DFT results

[r2SCAN+rVV10//rev-vdW-DF2] adlayer of ZrCp on Al-terminated D023-ZrAl3(110), surface cell area 1.47 nm² (remark: not checked against measurements; a forced packing, past saturation; may be too high, as it was run without spin): mean formation energy per adsorbate (5.4 per nm², against Zr(s), CH4(g) and H2(g)) = 5.37 eV
[r2SCAN ΔSCF on HSE06 geometries] amorphous ZrO2/amorphous SiO2 heterostructure, Zr atom (bonded to 6 O at 1.95 to 2.46 Å and 1 H at 1.98 Å; bonded to the added H; 1.4 Å into the amorphous ZrO2 from the interface) at interstitial H (charge -1; 3.1 Å into the amorphous ZrO2 from the interface) in a stack (remark: atoms' shifts narrowly missed their lab check; one small model of the interface): core-level Zr 3d binding-energy shift (relative to the mean line inside the amorphous ZrO2 without the defect) = -0.29 eV
[HSE06] elemental silicon, F(i)-Au(Si) associate, most stable geometry for each charge state (remark: the spin is unsure): relaxation volume (charge 0) = 16.5 Å³, slope of the formation energy with tensile biaxial strain in the (001) plane (charge 0, minimum over orientations) = -128 meV/%, slope of the formation energy with tensile biaxial strain in the (001) plane (charge 0, maximum over orientations) = -124 meV/%, slope of the formation energy with tensile strain under uniaxial stress along [110] (charge 0, minimum over orientations) = -109 meV/%, slope of the formation energy with tensile strain under uniaxial stress along [110] (charge 0, maximum over orientations) = -11 meV/%
[RPBE//r2SCAN+rVV10] clean Ge(001)-(2×1), reaction GeH3C4H9(g) → GeH2C4H9* + H* (dissociative adsorption) at neighbouring atoms of two dimers in one row (bare Ge and bare Ge), 2.56 nm² surface cell (remark: not checked against measurements): adsorption energy before reaction (negative if bound) = 0.30 eV
[r²SCAN] amorphous In2O3, In atom (bonded to 6 O; 3.44 Å from the defect) at an O vacancy with one H 2.8 Å away (charge -1; as H on metal; the missing O was bonded to 4 In; the metals nearest to the vacant site are In at 1.8 Å, In at 2.1 Å, In at 2.1 Å, In at 2.6 Å and In at 3.7 Å) (remark: not checked against measurements; a learned potential made the glass; it may ionize in a larger cell; metals trap two of the electrons, and in HSE06 such forms are almost never as stable as charge +1; without the cell's charged background, about 0.2 eV higher per unit of positive charge; with the core hole its sign may differ): initial-state In 1s binding-energy shift (relative to its element's mean in the defect-free film) = 0.11 eV, initial-state In 1s binding-energy shift (relative to the same atom without the defect) = 0.07 eV
[RPBE//rev-vdW-DF2] decomposition of surface-bound MoOCl4 to surface-bound MoCl4 and O on Mo(110) with 5.3 coadsorbed CO per nm², surface cell area 1.12 nm² (remark: the saddle has no imaginary mode on a rigid slab; the layer rearranges into a higher form than its reference, and a lower one may exist; further bonds break past the saddle; the top lies below the separated reactants or products): energy of the transition state less that on the clean surface, both relative to the gas = 0.75 eV
[r2SCAN+rVV10] CoSi2(111) with an Si-Co-Si surface trilayer, originally bare, with an adsorbed S density of 16.4 atoms nm⁻², 1.10 nm² surface cell (remark: a rebuilt layer, which a real surface needn't reach): mean Bader charge before the modification (surface Co bonded to 1 S of the added atoms) = -1.02 e, mean Bader charge after the modification (surface Co bonded to 1 S of the added atoms) = -0.67 e, mean length of the intact back bonds to Si before the modification (surface Co bonded to 1 S of the added atoms) = 2.291 Å, mean length of the intact back bonds to Si after the modification (surface Co bonded to 1 S of the added atoms) = 2.299 Å
[PBEsol on rescaled r2SCAN geometries] boron nitride in F-43m, no. 216, brittle cleavage parallel to the (111) crystallographic plane, complementary B- and N-terminated surfaces, initial interplanar distance 1.56 Å at the cleavage plane (remark: not checked against measurements; may depend on the slab's thickness; the slab has begun to turn into another phase): relaxed work of separation (both faces together, in the 1×1 cell) = 12.28 J/m²
[LAK on r2SCAN geometries] amorphous multicomponent oxide with In, Ga and Zn cations in a mole ratio of 1:3:2, O atom (bonded to 3 Ga; 2.97 Å from the defect) at an O vacancy holding one H (charge +1; as H on metal; the missing O was bonded to 1 Ga and 3 Zn; nearest metals Zn at 1.9 Å, Zn at 1.9 Å, Ga at 2.4 Å, Zn at 3.0 Å and Ga at 3.4 Å) (remark: such values missed their lab check; a learned potential made the glass): quadrupole coupling C_Q of ¹⁷O = -3.62 MHz
[r2SCAN on HSE06 geometries] beta-gallia in C2/m, no. 12, Au(Ga) defect, charge -1, spin 1/2, on the Ga site with 6 O at a mean 2.00 Å, about C1 symmetry, nucleus: Ga with 4 O at 1.80 to 1.86 Å, 3.38 Å from the atom with the most spin (remark: the isotropic part lacks core polarization; in a test radical the isotropic part was over 25% off the all-electron value): isotropic ⁶⁹Ga hyperfine coupling a = 16.2 MHz, axial ⁶⁹Ga hyperfine coupling b (A∥ = a + 2b) = 2.19 MHz
[HSE06] alpha-aluminium oxide, Cu(i)-C(O) associate, most stable geometry for each charge state (remark: not checked against measurements): transition level above valence band (0/-1) = 5.01 eV, pressure coefficient of the transition level's height above the valence band (0/-1) = 15 meV/GPa, pressure coefficient of the transition level's depth below the conduction band (0/-1) = 36 meV/GPa
[RPBE on rescaled r2SCAN geometries] trimolybdenum silicide in Pm-3n, no. 223 (remark: not checked against measurements): bulk ballistic conductance per area at 300 K (along [110]) = 0.764 ×10¹⁵ S/m²
[RPBE] rock-salt zirconium(III) nitride in Fm-3m, no. 225, Be(Zr) defect (remark: not checked against measurements): lowest principal value of the elastic dipole (positive if it expands the crystal) = -7.7 eV, middle principal value of the elastic dipole (positive if it expands the crystal) = -7.7 eV, highest principal value of the elastic dipole (positive if it expands the crystal) = -1.4 eV
[PBEsol] (101) surface of α-cristobalite SiO2 with 4.9 Q³ silanols/nm², band of the Ru-N stretch of NH bonded to N and Ru (one mode per cell) at the reacting site after the step O-Ru(EtCp)* + N2H4 → O-Ru(NHNH2)* + EtCpH (earlier: Ru(EtCp)(dmpd) binds at O-H and loses dmpd as Hdmpd; dmpd = 2,4-dimethylpentadienyl), cell area 1.6 nm² (remark: not checked against measurements; the product may have lower forms; less sure, as it couples to atoms that were held): infrared intensity (per cell, field normal to the surface) = 0.0 km/mol
[HSE06 on r2SCAN geometries] amorphous InZnO_x (In/Zn = 1/1), In atom (bonded to 5 O; 3.83 Å from the defect) at an O vacancy holding one H (charge +1; as H on metal; the missing O was bonded to 1 In and 2 Zn; nearest metals Zn at 1.8 Å, Zn at 1.9 Å, In at 2.4 Å, In at 3.4 Å and Zn at 3.5 Å) (remark: such values missed their lab check, which had only other elements; a learned potential made the glass): quadrupole coupling C_Q of ¹¹⁵In = 183 MHz
[r2SCAN ΔSCF on r2SCAN+rVV10 geometries] hydroxylated monoclinic HfO2(-111), with 2.3 terminal OH and 2.3 bridging OH per nm², B atom (bonded to 3 H, and to O of the surface) of intact adsorbed BH3, coverage 0.76 per nm² (remark: not checked against measurements): core-level B 1s binding-energy shift (relative to B bonded to 3 H in gaseous BH3) = -3.21 eV, initial-state part of the B 1s shift (relative to B bonded to 3 H in gaseous BH3) = -0.23 eV, final-state (screening) part of the B 1s shift (relative to B bonded to 3 H in gaseous BH3) = -2.98 eV